Simulation summary

IrSbS [Pmn21], (100) surface, 7.7 Å film by LDA => mean distance to the nearest neighbour 2.351 Å, distance between the film's outermost nuclei 5.940 Å, shortest distance between two atoms 2.208 Å
rhombohedral ordered AgBr₀.₅I₀.₅ [R3m], (112̄0) facet, 6.7 Å slab by PBEsol => mean distance to the nearest neighbour 2.655 Å, distance between the film's outermost nuclei 5.205 Å, shortest distance between two atoms 2.609 Å